First-principles data

crystal & space group & case & functional & remark & result \\
\hline
Fe$_2$GeRh$_3$ & #164 & - & DFT-PBEsol & - & E$_{form}$ -0.2 eV atom⁻¹ \\
Cr$_7$Ge & #200 & - & DFT-r2SCAN & - & volume 12 Å³/atom \\
FeGa$_2$Ti$_2$ & #127 & - & GAM & doubtful & E$_{form}$ -0.3 eV atom⁻¹ \\
monoclinic benzene (C6H6) & P21/c & at 0.5 GPa & r²SCAN+D3(BJ) & doubtful & reciprocal of the direction-averaged inverse hole effective mass 2.300 m_e \\
LaO$_2$Rb & #166 & - & WC & - & conduction-band effective mass 0.69 m_e \\
H$_4$Si & #15 & - & r²SCAN+D3(BJ) & - & threshold energy for strong absorption (10 per micrometer) 7.234 eV; reflectivity at 589 nm 5.795 %; n(589 nm) 1.634; 589 nm extinction coefficient 0.000; n(193 nm) 2.089; 193 nm extinction coefficient 0.000 \\
Co$_4$NiPd$_5$ & #10 & - & DFT-PBEsol & - & crystal density 10.84 g/cc; mean nearest-neighbour distance 2.552 Å; unit-cell parameter a 4.497 Å; cell parameter along the b axis 2.631 Å; cell length c 10.77 Å; conventional unit cell angle β 96.55 ° \\
Sn2STe & Amm2 & - & DFT-HSE06 & - & computed energy band gap 0.4 eV \\
GeSi5 & P-3m1 & +1% uniaxial strain along [0001] & GLLB-SC & - & conduction-band effective mass 0.27 m_e \\
GeNb$_4$Si$_3$W$_2$ & #8 & - & PET-MAD-S 1.6 (machine-learned potential) & - & E$_{form}$ -0.5 eV atom⁻¹ \\
BiO$_6$OsSr$_2$ & #148 & - & HSE12s & - & magnetic moment per atom 0.3 μB/atom \\
Sn5ZnSe5Te & Pmm2 & - & DFT-r2SCAN & - & E$_{form}$ -0.4 eV atom⁻¹ \\